Calculated properties

O vacancy plus added NH near the interface between amorphous Al2O3 and the amorphous InGaZnO4 beneath it, 0.2 Å into the amorphous InGaZnO4 from interface 1 by HISS (remark: one site in one model; the passivant doesn't stay bonded at the defect; the defect moves or rebonds away from this site; includes a wider rearrangement of the stack; an unsure charge correction; the same calculation in HSE06 missed its lab check) → trap energy E_T − E_V for the +5/+3 transition, with respect to the a-InGaZnO4 valence band 2.05 eV, trap energy E_T − E_V for the +3/0 transition, with respect to the a-InGaZnO4 valence band 2.38 eV
C on O's site near the interface of amorphous SiO2 on amorphous InGaZnO4, 5.4 Å into the amorphous InGaZnO4 from interface 1 by HISS (remark: one site in one model; a metastable level in HSE06; includes a wider rearrangement of the stack; an unsure charge correction; the same calculation in HSE06 missed its lab check) → trap energy E_T − E_V for the +3/+2 transition, with respect to the a-InGaZnO4 valence band 2.49 eV
Hf-site Zn near the a-HfO2/a-InGaZnO4 interface, 1.3 Å into the amorphous HfO2 from interface 2, at a site bonded to 6 O by HSE06 hybrid DFT (remark: one site in one model; a metastable level; this method missed its lab check) → trap energy E_T − E_V for the -1/-2 transition, with respect to the a-InGaZnO4 valence band 1.86 eV, E_c − E(-1/-2), amorphous InGaZnO4 0.77 eV, trap energy E_T − E_V for the -1/-2 transition, with respect to the a-HfO2 valence band 1.36 eV, E_c − E(-1/-2), amorphous HfO2 4.19 eV